Simulation summary

When BaPtGe2 (Cmcm, no. 63) is calculated with r²SCAN, the real part of the dielectric function at 633 nm is -0.05 and the imaginary permittivity ε″ at 633 nm is 12.
When Pd2PtBi6 (P-31m) is calculated with r²SCAN+rVV10, the real part of the dielectric function at 633 nm is -15 and the imaginary permittivity ε″ at 633 nm is 25.
When W2As3 (P21/m, no. 11) is calculated with r²SCAN, the real part of the dielectric function at 633 nm is 10 and the imaginary permittivity ε″ at 633 nm is 17.
We ran r²SCAN on BaV2As2 (I4/mmm, no. 139) and found that its real part of the dielectric function at 633 nm is 4.5 and its imaginary permittivity ε″ at 633 nm is 6.6.
We ran r²SCAN on BaSi6 (Im-3m, no. 229) and found that its real part of the dielectric function at 633 nm is 7.3 and its imaginary permittivity ε″ at 633 nm is 4.5.
When Au3Zn2 (Fdd2, no. 43) is calculated with r²SCAN, the real part of the dielectric function at 633 nm is -13 and the imaginary permittivity ε″ at 633 nm is 23.
When Ca2Pd3Sn2 (C2/m, no. 12) is calculated with r²SCAN, the real part of the dielectric function at 633 nm is -5.0 and the imaginary permittivity ε″ at 633 nm is 13.
When TiMoN2 (P4/mmm, no. 123) is calculated with r²SCAN, the real part of the dielectric function at 633 nm is -18 and the imaginary permittivity ε″ at 633 nm is 14.
We ran r²SCAN on Ti2RuAl (P4/mmm, no. 123) and found that its real part of the dielectric function at 633 nm is 7.2 and its imaginary permittivity ε″ at 633 nm is 26.
We ran r²SCAN on Nb3Mo2Ru (P4/mmm, no. 123) and found that its real part of the dielectric function at 633 nm is -5.7 and its imaginary permittivity ε″ at 633 nm is 36.
When δ-TiN is calculated with r²SCAN, the real part of the dielectric function at 633 nm is -9.2 and the imaginary permittivity ε″ at 633 nm is 2.4.
We ran r²SCAN on Zr2TaB6 (P6/mmm, no. 191) and found that its real part of the dielectric function at 633 nm is -0.62 and its imaginary permittivity ε″ at 633 nm is 15.